## orthorhombic Pb3IrO7 (Cmcm, No. 63), 193Ir Mössbauer spectrum
DFT (r2SCAN) results
Ir IS vs. Ir metal: -0.33 mm/s